First-principles data

HSE run on diamond-cubic germanium, Ga-vacancy complex, in its lowest form at each charge (remark: the spin is unsure; a charge isn't stable at this strain) finished: change in formation energy at -2% biaxial strain in the (001) plane in the most favourable orientation (charge -1, Fermi level at the valence band top) = -331 meV
r²SCAN run on amorphous ternary oxide containing indium and zinc in a mole ratio of 1 to 1, In atom (bonded to 6 O; 3.61 Å from the defect) at interstitial H (charge -1; as H on metal; nearest metals Zn at 1.6 Å, Zn at 1.7 Å, In at 3.3 Å, Zn at 3.5 Å and In at 3.6 Å) (remark: such values missed their lab check, which had only other elements; a learned potential made the glass; usually not the lowest form at this charge) finished: quadrupole coupling C_Q of ¹¹⁵In = -179 MHz, field-gradient asymmetry η = 0.80
GGA-PBEsol run on Zn diffusion along the coincidence interface of Ru(0001) with Ti-terminated TiN(111), matched at 16:13 surface cells, rotated by 13.9°, TiN strained by 0.3% and 0.3% (remark: the same calculation in r2SCAN missed its lab check; an idealized interface) finished: activation energy including any defect formation (along [2-1-10]) = 3.83 eV, activation energy including any defect formation (along [01-10]) = 3.83 eV, activation energy in the easiest direction minus the bulk's = -1.15 eV, activation energy in the easiest direction minus the bulk's, plus the segregation energy = -1.76 eV
r2SCAN+rVV10 run on polar orthorhombic (Pca21) HfO2 with N on 3.12% of the anion sites and compensating vacancies on 1.56% of the O sites, (111) film at +2% biaxial strain, Hf32O61N2 cell, uniform polarization reversal with the polar and spacer layers swapping roles (remark: another path to the same state is lower) finished: volume per cation site (at the transition state) = 35.39 Å³, calculated band gap (at the transition state) = 3.56 eV
r²SCAN run on amorphous ternary oxide containing gallium and zinc in a mole ratio of 1 to 2, Zn atom (bonded to 4 O; 2.83 Å from the defect) at interstitial H (charge -1; as H on metal; nearest metals Zn at 1.7 Å, Ga at 1.8 Å, Ga at 2.7 Å, Zn at 2.8 Å and Zn at 3.0 Å) (remark: not checked against measurements; a learned potential made the glass; usually not the lowest form at this charge; includes a lasting rearrangement of the glass; without the cell's charged background, about 0.2 eV higher per unit of positive charge; with the core hole its sign may differ) finished: initial-state Zn 1s binding-energy shift (relative to its element's mean in the defect-free film) = -0.21 eV, initial-state Zn 1s binding-energy shift (relative to the same atom without the defect) = 0.07 eV
r²SCAN run on amorphous mixed oxide of indium, gallium and zinc in the atomic proportions 10:1:1, In atom (bonded to 6 O at 2.06 to 2.46 Å), defect-free, quenched sample 7 (remark: such values missed their lab check, which had only other elements; a learned potential made the glass) finished: quadrupole coupling C_Q of ¹¹⁵In = -295 MHz, field-gradient asymmetry η = 0.39
DD-r2SCAN run on rhombohedral lanthanum aluminium oxide, substitutional vanadium on the Al site, in its lowest form at each charge (remark: rough, as the host's stress is far from linear; the supercell may bias an open shell's anisotropy; not checked against measurements) finished: slope of the formation energy with tensile biaxial strain in the (001) plane (charge 0) = -156 meV/%, slope of the formation energy with tensile strain under uniaxial stress along [100] (charge 0, minimum over orientations) = -37 meV/%, slope of the formation energy with tensile strain under uniaxial stress along [100] (charge 0, maximum over orientations) = -36 meV/%
r2SCAN ΔSCF on r2SCAN+rVV10 geometries run on (0001)-oriented hexagonal La₂O₃ with a hydroxylated surface carrying 10.0 OH sites per nm², Cl atom (bonded to 3 La of the surface) of reacted Cl2 (split into 2 × Cl (on La)), coverage 0.83 per nm² (remark: not checked against measurements; one of several forms of this termination; the surface is metastable, as it has a lower form; other products may be lower; a little less sure, as it converged slowly) finished: core-level Cl 2p3/2 binding-energy shift (relative to Cl bonded to Cl in gaseous Cl2) = -5.85 eV, final-state (screening) part of the Cl 2p3/2 shift (relative to Cl bonded to Cl in gaseous Cl2) = -1.96 eV
r²SCAN run on amorphous mixed oxide of indium, gallium and zinc in the atomic proportions 2:1:2, O atom (bonded to 2 In and 2 Zn; 3.02 Å from the defect) at an O vacancy (charge 0; the missing O was bonded to 1 Ga and 3 Zn; nearest metals Zn at 1.2 Å, Ga at 1.9 Å, Zn at 2.3 Å, Zn at 2.6 Å and Zn at 3.6 Å) (remark: not checked against measurements; a learned potential made the glass; with the core hole its sign may differ) finished: initial-state O 1s binding-energy shift (relative to its element's mean in the defect-free film) = -0.67 eV, initial-state O 1s binding-energy shift (relative to the same atom without the defect) = -0.05 eV
ωB97X-D3(BJ) run on abstraction reaction Co(TMEDA)Cl₂ + O -> Co(CH₃N(CH₂)CH₂CH₂N(CH₃)CH₃)Cl₂ + OH (gas phase), tmeda: tetramethylethylenediamine (remark: spin-contaminated) finished: activation entropy at 298 K and 1 bar (from separated reactants, doublet path) = -166.8 J/(mol K), zero-point contribution to the activation enthalpy (from separated reactants, doublet path) = -6.4 kJ/mol
r²SCAN run on hexagonal tantalum(III) nitride (P6̄2m), vacancy-mediated Fe diffusion, on Ta's site, paired with a vacancy of Ta finished: Bader charge of Fe (at the transition state) = 0.77 e, magnetic moment of Fe (at the transition state) = 2.98 μB, relaxation volume (at the transition state) = 3.1 Å³, shortest Fe-N distance (at the transition state) = 1.93 Å
r2SCAN+rVV10 run on single N atom on free-standing graphene with a six-atom, one-ring hole whose 6 edge atoms are each terminated by one H, where it lands (remark: bonds of the sheet break open) finished: distance from the sheet's mid-plane = 1.25 Å, Bader charge of N = -1.03 e, magnetic moment in the PAW sphere of N = 0.56 μB, shortest distance from the guest N to the sheet's C = 1.38 Å, largest displacement of an atom of the sheet = 1.69 Å, net spin moment = 1 μB
PBEsol ΔSCF on r2SCAN+rVV10 geometries run on bare NiSi(010), in the setting Pnma, whose b is the shortest axis, C atom (bonded to H, 2 C and Ru, and to Ni of the surface) of intact adsorbed Ru(EtCp)2, coverage 0.44 per nm² (remark: not checked against measurements; the thin slab distorts; the surface is metastable, as it has a lower form; partly dissociated, with a bond stretched by over 18%) finished: core-level C 1s binding-energy shift (relative to C bonded to H, 2 C and Ru in gaseous Ru(EtCp)2, 1.43, 1.43 and 2.18 Å from its heavy neighbours, after adding the adsorbate-free surface's work function) = -0.54 eV
DFT-LDA run on AbC CbA-stacked SnSSe/HfSe₂ heterobilayer with SnSSe on top, ordered S-Sn-Se from the bottom, sites lettered from the bottom, anions in capitals, strained to a common lattice (remark: not checked against measurements; rough, as the gap is nearly or fully closed) finished: energy relative to AbC AcB stacking = 77.41 meV per unit cell, interlayer spacing between the facing atomic planes = 3.535 Å, electrostatic potential step (vacuum above minus below) = 252.8 mV
r2SCAN-D4//ωB97X-D3(BJ) run on the gas-phase dissociative electron attachment e⁻ + HfCl3(hmds) → HfCl3 + hmds⁻, hmds: bis(trimethylsilyl)amido (remark: not checked against measurements) finished: thermochemical threshold energy at 0 K = 2.34 eV
r²SCAN run on amorphous In-Ga-Zn oxide (In:Ga:Zn = 1:2:1), O atom (neighbours Ga at 1.83 Å (which has 4 O), Ga at 1.90 Å (3 O), In at 2.22 Å (6 O); 3.27 Å from the defect) at an O vacancy holding one H (charge 0; as H on metal; the missing O was bonded to 1 In, 1 Ga and 1 Zn; nearest metals Ga at 1.8 Å, Zn at 2.2 Å, In at 2.5 Å, Zn at 3.2 Å and Ga at 3.2 Å) (remark: a learned potential made the glass; this form is never the stable one in HSE06) finished: net s spin on the atom (in its PAW sphere) = 0.010 electrons, net p spin on the atom (in its PAW sphere) = 0.052 electrons
transition-state theory on r2SCAN+rVV10 run on bare Ag(111) facet, reaction N2H4 → NHNH2* + H* (dissociative adsorption), 1.15 nm² cell (remark: this method missed its lab check on barriers) finished: log10 of the rate constant of crossing the barrier in s⁻¹ (from the adsorbed state, 300 °C) = -0.3, log10 of the rate constant of crossing the barrier in s⁻¹ (from the adsorbed state, 400 °C) = 1.8
RPBE//rev-vdW-DF2 run on reaction (CH3)2NNH2* → N(CH3)2* + NH2* on Ru(0001) precovered with 1.3 hfac per nm², 1.59 nm² cell, hfac: hexafluoroacetylacetonate (remark: any barrier to entering the layer is left out) finished: energy of the transition state relative to the gas-phase reactant = -0.41 eV
DD-r2SCAN run on wurtzite gallium mononitride (P6₃mc), pair made of substitutional Sn on the Ga site and substitutional Mn on the Ga site, in its lowest form at each charge (remark: the pair may not be bound; not checked against measurements) finished: lowest principal value of the elastic dipole (positive if it expands the crystal) (charge +2, Fermi level at the valence band top) = 3.3 eV, middle principal value of the elastic dipole (positive if it expands the crystal) (charge +2, Fermi level at the valence band top) = 10.2 eV, highest principal value of the elastic dipole (positive if it expands the crystal) (charge +2, Fermi level at the valence band top) = 15.3 eV
PBEsol on r2SCAN geometries run on AuAl2 (Fm-3m), V on Au's site (remark: not checked against measurements) finished: solution energy (against bulk V and bulk Au) = 3.63 eV
optB86b-vdW run on bilayer GaSe-structure In₂SSe in AbbA CbbC stacking with Se faces meeting at the interface (S-In-In-Se below, Se-In-In-S above), sites lettered from the bottom, anions in capitals (remark: not checked against measurements) finished: valence band maximum relative to the vacuum above = -6.122 eV, conduction band minimum relative to the vacuum above = -5.006 eV
harmonic transition-state theory on RPBE//rev-vdW-DF2 run on adsorbed SiH₃CH₃ → adsorbed SiH₂CH₃ + adsorbed H on Co/Si-terminated CoSi(100) bearing 3.2 Me-amd ligands per nm², 1.56 nm² cell, Me-amd: N,N'-dimethylacetamidinate (remark: the layer has a lower arrangement that the search missed) finished: log10 of the reaction probability per collision from the gas (300 °C, if the layer doesn't block it) = -18.5
r²SCAN run on α-Al2O3 (R-3c), Y on Al's site next to a vacancy of O, net spin 1 μB at charge +3 and 0 μB at charge +2 (remark: one charge would lose its carrier to a band; from an extrapolated curve; such values missed their lab check) finished: relaxation energy (charge +3, from the geometry of charge +2) = 1.09 eV, Huang Rhys factor (charge +3, from the geometry of charge +2) = 18
HSE run on monoclinic ZrO2 (P21/c), N on O's site next to Ti on Zr's site, charge 0, spin 1/2, on the O site with 3 Zr at a mean 2.09 Å, about C1 symmetry, nucleus: N with 1 Ti at 1.96 Å and 2 Zr at 2.18 to 2.24 Å, part of the defect and with the most spin (remark: this charge is never the stable one) finished: net p spin on the atom (in its PAW sphere) = 0.526 electrons
HSE run on cubic gallium monoarsenide, substitutional Cr on the Ga site, in its lowest form at each charge finished: relaxation volume (charge 0) = 1.2 Å³, slope of the formation energy with tensile biaxial strain in the (001) plane (charge 0, minimum over orientations) = -42 meV/%, slope of the formation energy with tensile biaxial strain in the (001) plane (charge 0, maximum over orientations) = 11 meV/%, slope of the formation energy with tensile strain under uniaxial stress along [110] (charge 0, minimum over orientations) = -55 meV/%, slope of the formation energy with tensile strain under uniaxial stress along [110] (charge 0, maximum over orientations) = 14 meV/%
rev-vdW-DF2//r2SCAN+rVV10 run on β-ZrF₄(100) bearing one additional ZrF₄ unit, reaction Zr(HCOO)3* + F* + HCOOH(g) → Zr(HCOO)4* + HF(g) at the added Zr atom (originally bonded to 6 F), 1.54 nm² cell (remark: not checked against measurements) finished: reaction energy of the ligand's uptake = 0.16 eV
LAK on r2SCAN geometries run on amorphous mixed oxide of indium, gallium and zinc in the atomic proportions 3:2:1, O atom (bonded to 2 In and 1 Ga; 2.91 Å from the defect) at interstitial H (charge -1; as H on metal; nearest metals Ga at 1.6 Å, In at 2.3 Å, Zn at 2.7 Å, In at 2.8 Å and In at 3.3 Å) (remark: such values missed their lab check; a learned potential made the glass; usually not the lowest form at this charge; the sign means little, as η is near 1) finished: quadrupole coupling C_Q of ¹⁷O = 4.47 MHz
HSE06//r2SCAN+rVV10 run on initially bare Si(111), with adatoms and rest atoms (2×2), after adsorbing 1.3 Br per nm², removal of one surface atom as SiBr(g), 1.53 nm² cell (remark: not checked against measurements; an upper bound) finished: removal energy (at the easiest site found, with any ligands taken from the surface) = 5.86 eV
r2SCAN+rVV10 run on SiO₂ (amorphous, surface OH: 4.1 nm⁻²), band of the Si-O stretch of OH bonded to Si (mixed with the motion of the slab's own bonds; the lower in wavenumber of 2 such; 4 modes per cell) at the reacting site before the step O-H* + SiMe3(OEt) → O-SiMe2(OEt)* + CH4, 1.5 nm² cell (remark: not checked against measurements; one small patch, and a learned potential made the glass) finished: infrared intensity (per cell, field normal to the surface) = 270 km/mol
PBEsol on r2SCAN geometries run on tetragonal dititanium nitride (P4₂/mnm), vacancy-mediated Cr diffusion, on Ti's site, paired with a vacancy of Ti, rich limits set by the pure elements or spontaneous vacancies, ignoring other compounds (remark: the same calculation in r2SCAN missed its lab check; diffusion in real samples may be far faster) finished: activation energy of diffusion with equilibrium vacancies (Ti-rich) = 6.65 eV, activation energy of diffusion with equilibrium vacancies (N-rich) = 4.44 eV
ωB97M-V//ωB97X-D3(BJ) run on gas-phase dissociative ionization e⁻ + TeCl(NEt2) → TeCl + NEt2⁺ (rearranged) + 2 e⁻ (remark: not checked against measurements) finished: thermochemical threshold energy at 0 K = 7.00 eV
optB86b-vdW run on a bilayer of ZrSSe (S-Zr-Se from the bottom) on ZrSe2 in AbC AcB stacking, sites lettered from the bottom, anions in capitals, strained to a common lattice (remark: not checked against measurements) finished: electrostatic potential step (vacuum above minus below) = 12.1 mV, interlayer shear mode of rigid layers = 13.9 cm-1, interlayer breathing mode of rigid layers = 32.6 cm-1